Calculated properties

V_O in a-In-Ga-Zn-O (In:Ga:Zn = 2:1:2), E$_F$ − E$_{CBM}$ = 0, Δμ = 0 with respect to ½O$_2$; HISS (remark: a learned potential made the glass; not checked against measurements); sample-to-sample σ of the lowest-site formation energy plus long-range migration barrier, q = +2: 0.15 eV
H at an interstitial site in amorphous In-Si oxide (In:Si = 14:1 at. ratio), E$_F$ − E$_{CBM}$ = 0, Δμ = 0 with respect to ½H$_2$; HSE06 (relaxed in HSE06) (remark: a learned potential made the glass; the activation energy is too high, to judge by measurements on In-Ga-Zn oxides); sample-to-sample σ of the lowest-site formation energy plus long-range migration barrier, q = +1: 0.06 eV